DFT results

RbKCrO4 (P21/m)
functional: DFT (r2SCAN)
per-atom electron population of the occupied O(2p) states: 4.8
occupied O 2p band centre relative to the VBM: -1.63 eV

La$_3$Ni$_7$Cu$_2$ (#166)
functional: DFT (r2SCAN)
heat of formation: -0.25 eV per atom